We ran DFT-PBE on intermetallic ScPt4Ag4 (I4/mmm) and found that its formation energy is -0.32 eV atom⁻¹.
We ran r2SCAN+rVV10 on the potassium magnesium chloride K2MgCl4 (I4/mmm) and found that its formation energy is -2.28 eV atom⁻¹.
We ran DFT-r2SCAN on Cd5(BO3)3I (Cm) and found that its formation energy is -1.76 eV atom⁻¹.
We ran r2SCAN+rVV10 on the cesium lithium cadmium selenide CsLiCdSe2 (I-4m2) and found that its formation energy is -1.25 eV atom⁻¹.
We ran DFT-r2SCAN on Zr4C3N (Pm-3m) and found that its formation energy is -1.28 eV atom⁻¹.
We ran r2SCAN+rVV10 on ThP2Se6 (P42/m) and found that its formation energy is -0.77 eV atom⁻¹.
When the magnesium indium phosphide MgInP8 (P-1) is calculated with DFT-r2SCAN, the formation energy is -0.20 eV atom⁻¹.
We ran r2SCAN+rVV10 on the calcium indium nitride CaInN (P4/nmm) and found that its formation energy is -0.73 eV atom⁻¹.
Experiment gives TiO(SO4) (phase not stated) a formation enthalpy of -1637 kJ/mol (298 K). We ran r2SCAN+rVV10 on TiO(SO4) (Pnma) and found that its formation energy is -2.25 eV atom⁻¹.
We ran DFT-r2SCAN on Ag4(PO4)I (P21/m) and found that its formation energy is -1.05 eV atom⁻¹.
We ran DFT-PBE on the barium iridium iodide Ba2Ir2I (R-3m) and found that its formation energy is -0.79 eV atom⁻¹.
When K3NbO2Br4 (Amm2) is calculated with r2SCAN+rVV10, the formation energy is -2.08 eV atom⁻¹.
We ran DFT-r2SCAN on TlScS2 (P63/mmc) and found that its formation energy is -1.59 eV atom⁻¹.
We ran r2SCAN+rVV10 on LiBaHfO2N (Cmcm) and found that its formation energy is -2.51 eV atom⁻¹.
When the thorium iridium silicide ThIrSi3 (I4mm) is calculated with DFT-r2SCAN, the formation energy is -0.85 eV atom⁻¹.
We ran DFT-r2SCAN on the sodium zinc niobium oxide NaZnNb3O9 (Cc) and found that its formation energy is -2.64 eV atom⁻¹.